DFT results

With PBEsol on HSE06 geometries, we obtain for As on Si's site in β-Si3N4 (P63/m) (charge -2, spin 1/2, about C1 symmetry, nucleus: Si with 4 N at 1.64 to 1.78 Å, 3.54 Å from the atom with the most spin) (remark: this charge is never the stable one; the isotropic part lacks core polarization) a Si-29 contact hyperfine constant of 2.42 MHz and a ²⁹Si anisotropic hyperfine parameter b (with A∥ = a + 2b) of -2.02 MHz. With r2SCAN+rVV10, we obtain for the band of the Si-Se stretch of SeH bonded to Si (mixed with the motion of the slab's own bonds; one mode per cell) at the reacting site after the step H2Se(g) → SeH* + H* (at the two atoms of one dimer (bare Si and bare Si)) on otherwise Cl-covered Si(001)-2×1 (2.4 nm² cell) (remark: the product may have lower forms) an average length of the stretching bonds of 2.283 Å, a Cartesian interatomic force constant along the bond of 10.6 eV/Å² and an assigned motion's contribution to the vibrational band of 62 %. Calculations on the reaction of OH⁻(aq) with the low-k SiOCH model cluster Si(CH3)(OH)2-OSi(OH)3 that cleaves the Si–O bond (plus 3 explicit H2O, etchant conc. 1 M, proceeding associatively) with ωB97M-V/SMD//B3LYP-D4 (remark: this method missed its lab check) yield a gas-phase electronic term ΔE‡_gas of the Gibbs energy of activation at 25 °C of 73.9 kJ/mol, an implicit solvation contribution to the free energy barrier at 25 °C of -12.6 kJ/mol, a ΔZPE term of the free-energy barrier ΔG‡ at 25 °C of -5.2 kJ/mol, a finite-temperature enthalpy correction to the Gibbs free energy barrier (without ZPVE) at 25 °C of -2.5 kJ/mol and an entropy correction (-TΔS) to the Gibbs activation energy at 25 °C of 5.4 kJ/mol. Calculations on an O atom (bonded to Mo, and to Mo of the surface) of intact adsorbed MoO2Cl2 on bare Mo(110) slab (adsorption density 0.89 nm⁻²) with r2SCAN on r2SCAN+rVV10 geometries (remark: partly dissociated, with a bond stretched by over 18%; at best metastable, as a reacted form is lower) yield a ground-state Bader charge of O of -1.02 e, a Bader charge of O with the core hole (hole charge included) of -0.72 e and an adsorbate's uptake of Bader electrons in response to core ionisation (overstates the charge transfer) of 0.82. Calculations on gaseous ZnO (name: zinc monoxide) with ωB97X-D3(BJ) (remark: the neutral has a lower form) yield a Zn Hirshfeld charge of 0.35 e and an O Hirshfeld charge of -0.35 e. With HSE06 (relaxed in HSE06) + transition-state theory with r2SCAN prefactors, we obtain for interstitial H in amorphous In-Ga-Zn oxide (In:Ga:Zn = 3:1:2) (168-atom sample no. 1) (remark: a learned potential made the glass; the activation energy is too high, to judge by measurements) a defect diffusivity at 100 °C in charge state +1, as log10(D in cm²/s) of -15.0, a defect diffusivity at 200 °C in charge state +1, as log10(D in cm²/s) of -12.3, a defect diffusivity at 300 °C in charge state +1, as log10(D in cm²/s) of -10.6 and a defect diffusivity at 400 °C in charge state +1, as log10(D in cm²/s) of -9.4. Calculations on the reaction OH* + EtSH → SEt* + H2O (EtSH = ethanethiol) on amorphous SiO2 with 4.1 OH per nm² (1.45 nm² cell) with r2SCAN+rVV10 (remark: not checked against measurements; one patch of a glass that a learned potential made; the slab has a lower form) yield a reaction energy to the adsorbed products, relative to the separated reactants of 0.30 eV, an E(separated products) − E(separated reactants) of 0.50 eV and a gaseous product desorption energy of 0.20 eV. With HSE, we obtain for Al on Ga's site next to interstitial F in InGaZnO4 (P2/m) (Ga and Zn ordered in rows, charge +2, spin 3/2, about C1 symmetry, nucleus: O with 1 Ga at 1.85 Å and 1 Al at 1.96 Å, with the most spin) a p-orbital spin population in the atom's PAW sphere of 0.608 electrons.